When an interstitial H atom (H_i) in cubic yttrium oxide (space group Ia-3) (charge 0, spin 1/2, about C3 symmetry, nucleus: Y with 6 O at 2.25 to 2.33 Å, 4.2 Å from the atom with the most spin, mean of 3 alike) is calculated with HSE06 (remark: this charge is never the stable one; the isotropic part lacks core polarization), the isotropic HFCC of ⁸⁹Y is -0.33 MHz and the A_dip(⁸⁹Y) (A∥ = A_iso + 2A_dip) is -0.12 MHz.